DFT results

At the r²SCAN level, KP<sub>3</sub> (space group P1, no. 1) (spin-restricted) shows a calculated density of 1.89 g cm⁻³ and a cohesive energy of 3.18 eV atom⁻¹.
At the r²SCAN level, CaCs<sub>2</sub>O<sub>2</sub> (space group Pna2<sub>1</sub>, no. 33) shows a calculated density of 4.43 g cm⁻³, a decomposition energy ΔE<sub>d</sub> (compound minus competing phases) of 120 meV atom⁻¹ and a cohesive energy of 3.66 eV atom⁻¹.
In the lab, Bi2Te3 (R-3m) shows a density of 7.7 g/cm³ (300 K) and a cohesive energy of 2.34 eV per atom (heats of formation). According to r2SCAN+rVV10, Bi2Te3 (space group P-3m1) has a calculated density of 7.46 g cm⁻³, a decomposition energy ΔE<sub>d</sub> (compound minus competing phases) of -59 meV atom⁻¹ and a cohesive energy of 2.79 eV atom⁻¹.
At the r²SCAN level, Os<sub>2</sub>ZrHf (space group P4/mmm, no. 123) shows a calculated density of 15.60 g cm⁻³, a decomposition energy ΔE<sub>d</sub> (compound minus competing phases) of 2 meV atom⁻¹, a cohesive energy of 7.77 eV atom⁻¹ and a N(E<sub>F</sub>) of 0.15 per eV per atom.
According to PBEsol, Al<sub>16</sub>Cu<sub>12</sub>Li (space group I-43m, no. 217) has a calculated density of 5.04 g cm⁻³, a decomposition energy ΔE<sub>d</sub> (compound minus competing phases) of 80 meV atom⁻¹ and a N(E<sub>F</sub>) of 0.30 per eV per atom.
According to r2SCAN+U, V<sub>3</sub>Ni<sub>2</sub>AgCa<sub>2</sub>O<sub>12</sub> (space group I4<sub>1</sub>/acd, no. 142) has a calculated density of 4.54 g cm⁻³ and a decomposition energy ΔE<sub>d</sub> (compound minus competing phases) of -16 meV atom⁻¹.
According to PBEsol, Ga<sub>5</sub>InZn<sub>2</sub>Li<sub>2</sub>As<sub>8</sub> (space group Pmm2, no. 25) has a calculated density of 5.22 g cm⁻³ and a decomposition energy ΔE<sub>d</sub> (compound minus competing phases) of 21 meV atom⁻¹.
According to r2SCAN+U, Mn<sub>9</sub>Sm<sub>7</sub>O<sub>28</sub> (space group Pm, no. 6) has a calculated density of 6.63 g cm⁻³ and a decomposition energy ΔE<sub>d</sub> (compound minus competing phases) of 17 meV atom⁻¹.
At the r2SCAN+U level, Cr<sub>2</sub>Be<sub>3</sub>Ce<sub>3</sub>O<sub>12</sub> (space group Ia-3d, no. 230) shows a calculated density of 5.85 g cm⁻³ and a decomposition energy ΔE<sub>d</sub> (compound minus competing phases) of 89 meV atom⁻¹.
In the lab, Li3N (phase not stated) shows a density of 1.27 g/cm³ (hexagonal). According to r²SCAN, cubic Li<sub>3</sub>N has a calculated density of 1.89 g cm⁻³ and a decomposition energy ΔE<sub>d</sub> (compound minus competing phases) of 157 meV atom⁻¹.
At the r2SCAN+rVV10 level, Ti<sub>4</sub>Ge<sub>2</sub>N<sub>7</sub> (space group P-3m1, no. 164) shows a calculated density of 5.35 g cm⁻³, a cohesive energy of 6.03 eV atom⁻¹ and a N(E<sub>F</sub>) of 0.25 per eV per atom.
According to r²SCAN, CaMg2N2 (space group P-3m1) has a calculated density of 2.96 g cm⁻³, a decomposition energy ΔE<sub>d</sub> (compound minus competing phases) of -48 meV atom⁻¹ and a cohesive energy of 4.00 eV atom⁻¹.
At the r2SCAN+rVV10 level, In7Ir9S24 (space group C2/m) shows a calculated density of 6.71 g cm⁻³, a decomposition energy ΔE<sub>d</sub> (compound minus competing phases) of 38 meV atom⁻¹ and a cohesive energy of 4.58 eV atom⁻¹.
According to rev-vdW-DF2, B<sub>2</sub>OS<sub>2</sub> (space group R3m, no. 160) has a calculated density of 2.62 g cm⁻³ and a decomposition energy ΔE<sub>d</sub> (compound minus competing phases) of 4 meV atom⁻¹.
At the r2SCAN+rVV10 level, AlAgGeSe<sub>4</sub> (space group I-4, no. 82) shows a calculated density of 5.00 g cm⁻³, a decomposition energy ΔE<sub>d</sub> (compound minus competing phases) of -8 meV atom⁻¹ and a cohesive energy of 3.66 eV atom⁻¹.
In the lab, SiP (Cmc21) shows a density of 2.4 g/cm³ (powder). At the r²SCAN level, SiP (space group C2/m) shows a calculated density of 2.39 g cm⁻³, a decomposition energy ΔE<sub>d</sub> (compound minus competing phases) of 54 meV atom⁻¹ and a cohesive energy of 4.16 eV atom⁻¹.
Measurements on As2S3 (phase not stated) find a density of 3.43 g/cm³ (printed as specific gravity) and a cohesive energy of 3.32 eV per atom (heats of formation). At the r2SCAN+rVV10 level, As<sub>2</sub>S<sub>3</sub> (space group P6<sub>3</sub>cm, no. 185) shows a calculated density of 3.19 g cm⁻³, a decomposition energy ΔE<sub>d</sub> (compound minus competing phases) of 26 meV atom⁻¹ and a cohesive energy of 3.22 eV atom⁻¹.
According to r²SCAN, MgNiO2 (space group R-3m) has a calculated density of 5.21 g cm⁻³, a decomposition energy ΔE<sub>d</sub> (compound minus competing phases) of 22 meV atom⁻¹ and a cohesive energy of 5.08 eV atom⁻¹.
At the r²SCAN level, Pd5GaBr2 (space group I4/mmm) shows a calculated density of 8.13 g cm⁻³, a decomposition energy ΔE<sub>d</sub> (compound minus competing phases) of 50 meV atom⁻¹, a cohesive energy of 3.61 eV atom⁻¹ and a N(E<sub>F</sub>) of 0.43 per eV per atom.
At the r2SCAN+rVV10 level, AuZnAgSiTe<sub>4</sub> (space group I-4, no. 82) shows a calculated density of 6.50 g cm⁻³, a decomposition energy ΔE<sub>d</sub> (compound minus competing phases) of 44 meV atom⁻¹ and a cohesive energy of 3.09 eV atom⁻¹.
At the r2SCAN+rVV10 level, Nd<sub>2</sub>GeSe (space group P4/mmm, no. 123) shows a calculated density of 6.73 g cm⁻³, a decomposition energy ΔE<sub>d</sub> (compound minus competing phases) of -11 meV atom⁻¹ and a N(E<sub>F</sub>) of 0.21 per eV per atom.
According to rev-vdW-DF2, BiCa<sub>4</sub>O<sub>4</sub> (space group I4/mmm, no. 139) has a calculated density of 4.95 g cm⁻³, a decomposition energy ΔE<sub>d</sub> (compound minus competing phases) of 137 meV atom⁻¹ and a N(E<sub>F</sub>) of 0.14 per eV per atom.
At the r2SCAN+rVV10 level, Bi<sub>3</sub>La<sub>2</sub>Te (space group P4mm, no. 99) shows a calculated density of 8.73 g cm⁻³, a decomposition energy ΔE<sub>d</sub> (compound minus competing phases) of 83 meV atom⁻¹, a cohesive energy of 4.15 eV atom⁻¹ and a N(E<sub>F</sub>) of 0.60 per eV per atom.
At the r²SCAN level, SnIn<sub>7</sub>O<sub>12</sub> (space group R-3, no. 148) shows a calculated density of 6.96 g cm⁻³, a decomposition energy ΔE<sub>d</sub> (compound minus competing phases) of 52 meV atom⁻¹, a cohesive energy of 4.48 eV atom⁻¹ and a N(E<sub>F</sub>) of 0.05 per eV per atom.